double perovskite Sr₂AlNbO₆ ((110)-plane biaxial strain: +1%, cell clamped out of plane) was studied in DFT-PBEsol, where its lowest optical phonon at the zone centre (negative if imaginary) equals -45.85 cm⁻¹, its mean electronic relative permittivity equals 4.640 and its long-wavelength refractive index (mean over directions) equals 2.154.

RuPt₃ (space group Pm3̄m) was studied in PET-OMat-S (machine-learned potential), where its lowest optical phonon at the zone centre (negative if imaginary) equals 113.8 cm⁻¹.

KTlO₂ (space group R3̄m) was studied in B3LYP, where its lowest optical phonon at the zone centre (negative if imaginary) equals 98.17 cm⁻¹.

Within PET-MAD-S 1.6 (machine-learned potential), Al₄Sb₃As (space group R3̄m) (pressurized to 3 GPa) is found to have a lowest optical phonon at the zone centre (negative if imaginary) of 61.37 cm⁻¹.

Within DFT (r2SCAN), BaSrW₂O₈ (space group I4̄m2) is found to have a lowest optical phonon at the zone centre (negative if imaginary) of 47.92 cm⁻¹.

Si₇Ge₉ (space group P3m1) (+0.8% [0001] uniaxial strain) was studied in Tersoff (force field), where its lowest optical phonon at the zone centre (negative if imaginary) equals 44.13 cm⁻¹.

Within r2SCAN+D3(BJ), Hf₂S₃Se (space group Pm) ((100)-plane biaxial strain: -2.25%) is found to have a lowest optical phonon at the zone centre (negative if imaginary) of 61.80 cm⁻¹.

Within CHGNet 0.3.0 (machine-learned potential), Ti6SeO5 (space group P-62m) (-1% biaxial strain in the (10-10) plane) is found to have a lowest optical phonon at the zone centre (negative if imaginary) of 96.42 cm⁻¹.

Within EAM (force field), Mo₂Co₃Ag (space group P6̄m2) is found to have a lowest optical phonon at the zone centre (negative if imaginary) of 48.72 cm⁻¹.

Within DFT-PBEsol, ZnHg₃Se₄ (space group I4̄2m) is found to have a lowest optical phonon at the zone centre (negative if imaginary) of 23.01 cm⁻¹, a mean lattice thermal conductivity at 300 K of 0.996 W/(m K), a lattice thermal conductivity across the c axis at 300 K of 1.047 W/(m K), a lattice thermal conductivity along the c axis at 300 K of 0.893 W/(m K) and a mean lattice thermal conductivity at 300 K with a single isotope of each element of 0.998 W/(m K).

Within hybrid DFT (HSE06), LaTi₂CoPd (space group I4mm) is found to have a lowest optical phonon at the zone centre (negative if imaginary) of 108.6 cm⁻¹.

Within hybrid DFT (HSE06), c-Zr₃N₄ is found to have a lowest optical phonon at the zone centre (negative if imaginary) of 131.9 cm⁻¹.